C17H19Co (space group P2_1, No. 4) was studied in r²SCAN+rVV10 shifted to the HSE06 gap, where its direct optical absorption onset E_onset at 1 μm⁻¹ equals 3.52 eV, its calculated energy difference ΔE (absorption onset minus band gap) equals 0.03 eV, its direct optical absorption onset E_onset at 10 μm⁻¹ equals 4.19 eV, its 589 nm absorption coefficient due to k-conserving transitions equals 0.00 per μm and its theoretical maximum power conversion efficiency of a 0.5 μm thick solar cell from direct absorption equals 0.7 %.